Calculated properties

reaction Ru(Me-amd)* + H* → Ru* + HMe-amd* on Ru(10-11), HMe-amd: N,N'-dimethylacetamidine, Me-amd: N,N'-dimethylacetamidinate / RPBE//rev-vdW-DF2 (remark: this method puts whole depositions too far uphill) / ΔE_r (each adsorbed species calculated separately): -0.09 eV
bare Mo(110) slab, reaction [O]* + Mo(CO)6 → [O]Mo(CO)5* + CO at a full inhibitor layer of pivalic acid (bound by tBuCOOH → C5H9O* + O* + ½ H2; 2.6 per nm²), 1.54 nm² of surface per supercell / rev-vdW-DF2//r²SCAN+rVV10 (remark: not checked against measurements) / reaction energy from the separated reactants to the adsorbed products: 1.03 eV / overall energy change of reaction from isolated reactants to isolated products: 2.34 eV
a-SiO2 with a surface OH coverage of 4.1 per nm², reaction [C2F3O2]* + Hf(NMe2)4 → NMe2* + [C2F3O2]Hf(NMe2)3 (Hf(NMe2)4 = tetrakis(dimethylamido)hafnium) at a full inhibitor layer of CF3COOH (bound by CF3COOH + OH* → C2O2F3* + H2O; 3.4 per nm²), 1.45 nm² of surface per supercell / r²SCAN+rVV10 (remark: not checked against measurements; one patch of a glass that a learned potential made; the separated products may be too high; the slab has a lower form) / overall energy change of reaction from isolated reactants to isolated products: -1.09 eV